Computed values

## InGaZnO4 in a low-density amorphous state at 4.75 g/cm³, In atom (bonded to 4 O; 3.43 Å from the defect) at interstitial H (charge -1; as H on metal; nearest metals Ga at 1.7 Å, Zn at 1.8 Å, Ga at 3.1 Å, In at 3.4 Å and In at 3.5 Å)
HSE06 on r2SCAN geometries results
remark: such values missed their lab check, which had only other elements; a learned potential made the glass; usually not the lowest form at this charge
¹¹⁵In quadrupolar coupling constant C_Q: 280 MHz

## amorphous In-Zn oxide (In:Zn = 1:1), In atom (bonded to 6 O; 2.51 Å from the defect) at interstitial H (charge -1; as a hydroxyl; nearest metals Zn at 2.4 Å, Zn at 2.5 Å, In at 2.5 Å, In at 2.6 Å and In at 2.7 Å)
LAK on r2SCAN geometries results
remark: such values missed their lab check, which had only other elements; a learned potential made the glass; it may ionize in a larger cell; metals trap two of the electrons, and in HSE06 such forms are almost never as stable as charge +1; includes a lasting rearrangement of the glass
¹¹⁵In quadrupolar coupling constant C_Q: 201 MHz

## a-In–Ga–Zn–O with cation ratio In:Ga:Zn = 10:1:1, In atom (bonded to 5 O at 2.09 to 2.27 Å), quenched, defect-free, sample ID 2
LAK on r2SCAN geometries results
remark: such values missed their lab check, which had only other elements; a learned potential made the glass
¹¹⁵In quadrupolar coupling constant C_Q: -122 MHz

## In2O3 in the amorphous state, In atom (bonded to 6 O at 2.06 to 2.40 Å), quenched, defect-free, sample ID 2
LAK on r2SCAN geometries results
remark: such values missed their lab check, which had only other elements; a learned potential made the glass
¹¹⁵In quadrupolar coupling constant C_Q: -97 MHz

## a-In–Ga–Zn–O with cation ratio In:Ga:Zn = 5:1:3, In atom (bonded to 5 O; to 6 O without the defect; 2.54 Å from the defect) at an O vacancy holding one H (charge +1; as H on metal; the missing O was bonded to 2 In and 2 Zn; nearest metals Zn at 1.7 Å, In at 2.5 Å, In at 2.7 Å, Zn at 2.8 Å and Ga at 3.1 Å)
r²SCAN results
remark: such values missed their lab check, which had only other elements; a learned potential made the glass; includes a lasting rearrangement of the glass
¹¹⁵In quadrupolar coupling constant C_Q: 231 MHz
electric field gradient asymmetry parameter: 0.55

## amorphous ternary oxide containing indium and gallium in a mole ratio of 1 to 2, In atom (bonded to 5 O; 2.87 Å from the defect) at interstitial H (charge +1; as a hydroxyl; nearest metals Ga at 2.5 Å, In at 2.6 Å, In at 2.6 Å, In at 2.9 Å and In at 2.9 Å)
r²SCAN results
remark: such values missed their lab check, which had only other elements; a learned potential made the glass; includes a lasting rearrangement of the glass
¹¹⁵In quadrupolar coupling constant C_Q: 144 MHz
electric field gradient asymmetry parameter: 0.77

## a-In–Ga–Zn–O with cation ratio In:Ga:Zn = 1:3:2, In atom (bonded to 5 O at 2.08 to 2.26 Å), quenched, defect-free, sample ID 1
r²SCAN results
remark: such values missed their lab check, which had only other elements; a learned potential made the glass
¹¹⁵In quadrupolar coupling constant C_Q: -280 MHz
electric field gradient asymmetry parameter: 0.61

## a-In–Ga–Zn–O with cation ratio In:Ga:Zn = 3:1:1, In atom (bonded to 6 O; 2.83 Å from the defect) at interstitial H (charge +1; as a hydroxyl; nearest metals In at 2.6 Å, In at 2.7 Å, In at 2.8 Å, Ga at 2.8 Å and In at 3.0 Å)
LAK on r2SCAN geometries results
remark: such values missed their lab check, which had only other elements; a learned potential made the glass
¹¹⁵In quadrupolar coupling constant C_Q: -297 MHz

## amorphous In-Zn oxide (In:Zn = 1:3), In atom (bonded to 5 O; to 6 O without the defect; 2.69 Å from the defect) at an O vacancy holding one H (charge +1; as H on metal; the missing O was bonded to 3 In and 1 Zn; nearest metals Zn at 2.0 Å, In at 2.1 Å, In at 2.2 Å, In at 2.7 Å and Zn at 2.8 Å)
LAK on r2SCAN geometries results
remark: such values missed their lab check, which had only other elements; a learned potential made the glass
¹¹⁵In quadrupolar coupling constant C_Q: 159 MHz

## amorphous In-Ga-Zn oxide (In:Ga:Zn = 4:2:3), In atom (bonded to 7 O; to 6 O without the defect; 3.31 Å from the defect) at interstitial H (charge -1; as a hydroxyl; nearest metals Ga at 2.4 Å, Zn at 2.5 Å, Ga at 2.8 Å, Ga at 2.9 Å and In at 3.0 Å)
r²SCAN results
remark: such values missed their lab check, which had only other elements; a learned potential made the glass; it may ionize in a larger cell; metals trap two of the electrons, and in HSE06 such forms are almost never as stable as charge +1; includes a lasting rearrangement of the glass
¹¹⁵In quadrupolar coupling constant C_Q: -225 MHz
electric field gradient asymmetry parameter: 0.75

## a-In–Ga–Zn–O with cation ratio In:Ga:Zn = 4:1:1, In atom (neighbours O at 2.03, 2.06, 2.11, 2.18 and 2.28 Å; nearest metal Ga at 3.30 Å; 2.76 Å from the defect) at interstitial H (charge +1; as a hydroxyl; nearest metals In at 2.7 Å, Ga at 2.7 Å, In at 2.7 Å, In at 2.8 Å and In at 2.9 Å)
HSE06 on r2SCAN geometries results
remark: such values missed their lab check, which had only other elements; a learned potential made the glass
¹¹⁵In quadrupolar coupling constant C_Q: 218 MHz
electric field gradient asymmetry parameter: 0.70

## amorphous In-Ga oxide (In:Ga = 3:1), In atom (with a share of the trapped electrons; neighbours O at 2.08, 2.12, 2.27 and 2.29 Å; nearest metal In at 3.04 Å; 1.71 Å from the defect) at an O vacancy (charge 0; the missing O was bonded to 3 In; nearest metals In at 1.7 Å, In at 2.0 Å, In at 2.1 Å, In at 3.7 Å and In at 3.7 Å)
r²SCAN results
remark: such values missed their lab check, which had only other elements; a learned potential made the glass; the structure isn't a minimum in HSE06; it may ionize in a larger cell
¹¹⁵In quadrupolar coupling constant C_Q: 284 MHz
electric field gradient asymmetry parameter: 0.78